{"formula": "intermetallic LaAu(001) slab", "sg": "Pnma", "case": "d_slab = 11.8 Å", "xc": "SCAN+rVV10", "electronic DOS in a window of about ±0.2 eV centered on the Fermi energy [states/eV per atom]": 1.025}
{"formula": "intermetallic TiTa4W5", "sg": "P4/mmm", "xc": "HSE", "electronic DOS in a window of about ±0.2 eV centered on the Fermi energy [states/eV per atom]": 0.775}
{"formula": "intermetallic MgTm", "sg": "Pm-3m", "xc": "GGA-PBEsol", "electronic DOS in a window of about ±0.2 eV centered on the Fermi energy [states/eV per atom]": 4.539, "average Fermi velocity [10⁵ m/s]": 0.814, "spin polarization P close to the Fermi level [%]": -81.45, "largest single-site spin moment (m_max) [Bohr magnetons]": 1.265}
{"formula": "intermetallic Mg3TaPd4(110) slab", "sg": "P4/mmm", "case": "d_slab = 4.1 Å", "xc": "HSE", "remark": "doubtful", "electronic DOS in a window of about ±0.2 eV centered on the Fermi energy [states/eV per atom]": 0.539}
{"formula": "strontium cobalt platinum oxide Sr2CoPtO6", "sg": "I4/m", "case": "(100) facet, d_slab = 7.9 Å", "xc": "GGA-PBEsol", "electronic DOS in a window of about ±0.2 eV centered on the Fermi energy [states/eV per atom]": 0.591, "spin polarization P close to the Fermi level [%]": -36.22, "largest single-site spin moment (m_max) [Bohr magnetons]": 1.944}
{"formula": "intermetallic CaYZn4(100) slab", "sg": "Immm", "case": "d_slab = 4.4 Å", "xc": "HSE", "electronic DOS in a window of about ±0.2 eV centered on the Fermi energy [states/eV per atom]": 0.787}
{"formula": "hafnium titanium germanide HfTiGe", "sg": "P-62m", "case": "(10-10) facet, d_slab = 18.2 Å", "xc": "BEEF-vdW", "electronic DOS in a window of about ±0.2 eV centered on the Fermi energy [states/eV per atom]": 0.810}
{"formula": "Pd2Bi", "sg": "P-62m", "case": "(10-10) surface, 6.7 Å film", "xc": "r²SCAN", "electronic DOS in a window of about ±0.2 eV centered on the Fermi energy [states/eV per atom]": 0.530}
{"formula": "calcium gallium silicide Ca2GaSi", "sg": "Amm2", "case": "(010) facet, d_slab = 8.8 Å", "xc": "r2SCAN+D4", "electronic DOS in a window of about ±0.2 eV centered on the Fermi energy [states/eV per atom]": 0.405}
{"formula": "Ta3WMo2", "sg": "Cmmm", "case": "(100) surface, 11.5 Å film", "xc": "r2SCAN+SOC", "electronic DOS in a window of about ±0.2 eV centered on the Fermi energy [states/eV per atom]": 0.747}
{"formula": "intermetallic Sc2Au3Ag(110) slab", "sg": "P4mm", "case": "d_slab = 7.4 Å", "xc": "r²SCAN", "electronic DOS in a window of about ±0.2 eV centered on the Fermi energy [states/eV per atom]": 0.676}
{"formula": "potassium silver indium chloride KAgInCl6", "sg": "C2", "xc": "r2SCAN+SOC", "electronic DOS in a window of about ±0.2 eV centered on the Fermi energy [states/eV per atom]": 0.603}
{"formula": "intermetallic Sc3Ga", "case": "thin (10-10)-oriented layer, around 11 angstroms thick, outermost scandium swapped out for titanium", "xc": "HSE", "electronic DOS in a window of about ±0.2 eV centered on the Fermi energy [states/eV per atom]": 0.397, "spin polarization P close to the Fermi level [%]": -22.29, "largest single-site spin moment (m_max) [Bohr magnetons]": 1.756}
{"formula": "MgSc5Ir4", "sg": "P4/mmm", "case": "(110) surface, 8.9 Å film", "xc": "optB88-vdW", "electronic DOS in a window of about ±0.2 eV centered on the Fermi energy [states/eV per atom]": 0.732}
{"formula": "titanium ruthenium germanide TiRu2Ge", "case": "thin (110)-oriented layer, around 8 angstroms thick, outermost germanium swapped out for tin", "xc": "r²SCAN", "electronic DOS in a window of about ±0.2 eV centered on the Fermi energy [states/eV per atom]": 0.508}
{"formula": "PtB", "case": "(100) film, about 8 Å thick", "xc": "HSE", "electronic DOS in a window of about ±0.2 eV centered on the Fermi energy [states/eV per atom]": 0.403}